Simulation summary

According to PBEsol, HfS₄Sr₂ (space group Pbam, No. 55) has a K_0 of 57 GPa.

According to PBEsol, CGaMo₂ (space group R3m, No. 160) has a lowest zone-center optical phonon frequency (negative if imaginary) of 117.7 cm^-1, a phonon-limited basal-plane resistivity at room temperature of 13.31 μΩ·cm, a ρ_c (phonon-limited, 300 K) of 38.45 μΩ·cm, an EPC constant λ of 0.384 and a mean free path of electrons at room temperature of 6.720 nm.

At the PBEsol level, W2RuIr (space group I4/mmm) shows a volume of 14.6 Å^3/atom.

At the GW (G₀W₀@PBEsol) level, Ag3AlGa2O6 (space group C2/m) (+1% uniaxial strain along [001]) shows a theoretical direct gap E_g,dir of 2.241 eV.

At the PBEsol level, ordered SnP₀.₅As₀.₅ (space group R3m, No. 160) shows a lowest zone-center optical phonon frequency (negative if imaginary) of 38.98 cm^-1.

According to GW (G₀W₀@r2SCAN), ordered In₀.₂₅Al₀.₇₅P₀.₇₅Sb₀.₂₅ (space group Pmm2, No. 25) (on the lattice of GaAl3P3Sb) has a theoretical band gap of 1.57 eV.

According to PET-OMAD-S (machine-learned potential), In2PBi (space group I-42d) has a lowest zone-center optical phonon frequency (negative if imaginary) of 29.76 cm^-1.

At the HSE06 level, D019 Fe3Ga (space group P63/mmc) (+1.6% biaxial strain in the (10-10) plane) shows a net spin moment of 2.19 Bohr magnetons per atom.